Calculated properties

formula  case  method  remark  reaction enthalpy at 298 K [eV]
reaction Ru(Me-amd)2(CO)2(g) + 3/2 SiH4(g) → Ru(s) + 3/2 SiH3N(C(CH3)(NCH3))(CH3)(g) + 1/2 C2H6(g) + CH2NH(g) + 2 CO(g)  Me-amd: N,N'-dimethylacetamidinate  CCSD(T) with measured sublimation enthalpies  -  0.61
reaction Ni(tmeda)Cl2(g) + 4/7 N2O(g) → Ni(s) + 6/7 tmeda(g) + 2/7 HCN(g) + 4/7 CO(g) + 4/7 N2(g) + 2 HCl(g)  tmeda: tetramethylethylenediamine  ωB97M-V with measured sublimation enthalpies  this method missed its lab check  0.47
reaction Cu(hfac)(cod)(g) + 3 Al(C2H5)3(g) → CuAl2(s) + Al(C2H5)2(hfac)(g) + cod(g) + 7 C2H4(g) + 7/2 H2(g)  cod: 1,5-cyclooctadiene, hfac: hexafluoroacetylacetonate  ωB97M(2) with measured sublimation enthalpies and rev-vdW-DF2's formation energy of the solid  the same calculation in ωB97M-V missed its lab check  3.70
reaction 2 Ni(acac)2(g) + 7 Al(CH3)3(g) → Ni2Al3(s) + 4 Al(acac)(CH3)2(g) + 13/4 C2H4(g) + 13/2 CH4(g)  acac: acetylacetonate  CCSD(T) with measured sublimation enthalpies and rev-vdW-DF2's formation energy of the solid  -  -12.80
overall deposition reaction WOF4(g) + 2 Al(CH3)3(g) → W(s) + 2 Al(CH3)F2(g) + CO(g) + 3 CH4(g)  -  ωB97M(2) with measured sublimation enthalpies  the same calculation in ωB97M-V missed its lab check  -3.81
reaction Co(iPr-amd)2(g) + 2 BH3(g) → Co(s) + 2 BH2N(C(CH3)(NCH(CH3)2))(CH(CH3)2)(g) + H2(g)  iPr-amd: N,N'-diisopropylacetamidinate  ωB97M(2) with measured sublimation enthalpies  the same calculation in ωB97M-V missed its lab check  -3.68
reaction Ir(C2H4)2Cp(g) + 5/2 CH3OH(g) → Ir(s) + 9/2 C2H4(g) + 5/2 HCHO(g)  -  ωB97M(2) with measured sublimation enthalpies  the same calculation in ωB97M-V missed its lab check  3.32
the reaction 5 MoCl4(g) + 29/3 SiH3CH3(g) → Mo5Si3(s) + 20/3 SiCl3CH3(g) + 13 H2(g) + 3 CH4(g)  -  ωB97M-V with measured sublimation enthalpies and rev-vdW-DF2's formation energy of the solid  this method missed its lab check  -24.81
reaction Ni(acac)2(g) + 1/2 Si2Cl6(g) + 9/2 H2(g) → NiSi(s) + 2 CH2CHCHCCH2(g) + 3 HCl(g) + 4 H2O(g)  acac: acetylacetonate  ωB97M(2) with measured sublimation enthalpies and rev-vdW-DF2's formation energy of the solid  the same calculation in ωB97M-V missed its lab check  4.66
the reaction Ni(EtCp)2(g) + 2 SiH2I2(g) → NiSi2(s) + 2 cyclo[C(CHCH3)CHCHCHCH](g) + 3 H2(g) + 2 I2(g)  -  ωB97M-V with measured sublimation enthalpies and rev-vdW-DF2's formation energy of the solid  this method missed its lab check  3.14